DFT results

- free-standing monolayer MoS2 (2H) under 4% biaxial tension: HSE06 hybrid DFT (remark: such values missed their lab check) valence band edge position relative to vacuum -6.16 eV
- hydroxylated anatase TiO2(001), with 4.7 terminal OH per nm²: HSE06//r2SCAN+rVV10 (remark: the real surface's reconstruction is left out; a thin slab's edges, which may be those of its other face) valence band edge position vs. vacuum -8.77 eV, conduction band minimum relative to the vacuum level -4.80 eV